DFT results

compound, space group, case, functional, result
Ag3P7Pb, P21/m, -, HSE06, valence band complexity factor Nv*K* from HSE06 3.6; smallest eigenvalue of the HSE06 hole effective mass tensor 0.41 m₀; HSE06 hole effective mass along the heaviest direction 1.63 m₀; HSE06 minimum direct VB1–VB2 splitting near the VBM 0.03 eV; assured Nv*K* for holes (HSE06) 3.6; assured hole DOS mass mdh calculated with the HSE06 hybrid functional 1.69 m₀
HoRh2Si2, I4/mmm, (001) surface, r²SCAN, r²SCAN adsorption energy of H -0.33 eV; *CO adsorption energy ΔE from r2SCAN -2.158 eV; r2SCAN adsorption energy of H relative to that of CO 1.83 eV